First-principles data

Calculations on orthorhombic Ni5PdSi3 (Amm2) with MACE-MPA-0 (machine-learned potential) yield an enthalpy of formation of -0.53 eV per atom. Calculations on cubic YScZnIn (P-43m) with DFT (LDA) (remark: doubtful: it includes the strain energy of another functional's geometry) yield an enthalpy of formation of -0.45 eV per atom. With DFT-PBEsol, we obtain for Hf2Ti2Si3 (C2/m) an enthalpy of formation of -0.63 eV per atom. Calculations on cubic Cr3Os (Pm-3n) with SCAN yield an enthalpy of formation of -0.03 eV per atom. Calculations on hexagonal Ru2MoCrN4 (P-6m2) with DFT-PBEsol yield an enthalpy of formation of -0.08 eV per atom. With DFT-HSE06, we obtain for scheelite-type BaWO4 (I41/a) (started as C2/c) (remark: doubtful: it includes the strain energy of another functional's geometry) an enthalpy of formation of -2.69 eV per atom. Measurements on it find a formation enthalpy of -402 kcal/mol (298 K). Calculations on tetragonal PtAl4Ge (P4/mmm) with BEEF-vdW yield an enthalpy of formation of -0.39 eV per atom. With PET-OMat-S (machine-learned potential), we obtain for trigonal Co2Pt7 (P-31m) an enthalpy of formation of -0.06 eV per atom. With LAK, we obtain for orthorhombic HgAs2 (Pna21) (remark: doubtful: it includes the strain energy of another functional's geometry) an enthalpy of formation of 0.16 eV per atom. With HSE06+D3(BJ), we obtain for C17H10N5O8S4 (P-1) (remark: doubtful: it includes the strain energy of another functional's geometry) an enthalpy of formation of -0.12 eV per atom. With optB88-vdW, we obtain for SrNiCuZn (R3m) (remark: doubtful: it includes the strain energy of another functional's geometry) an enthalpy of formation of -0.23 eV per atom. With SevenNet-l3i5 (machine-learned potential), we obtain for monoclinic Mn7Ni3 (C2/m) (remark: not the ground state) an enthalpy of formation of 0.01 eV per atom. Calculations on trigonal Li3YSb2 (P-3m1) with DFT-r2SCAN yield an enthalpy of formation of -0.99 eV per atom. Calculations on tetragonal BaAu3Ge (I4mm) with SCAN (remark: doubtful: it includes the strain energy of another functional's geometry) yield an enthalpy of formation of -0.68 eV per atom. Calculations on rhombohedral Pb3SnSeTe3 (R3m) with DFT (LDA) yield an enthalpy of formation of -0.37 eV per atom. Calculations on CS2 (Cmce) with DFT-HSE06 (remark: doubtful: it includes the strain energy of another functional's geometry) yield an enthalpy of formation of 0.35 eV per atom.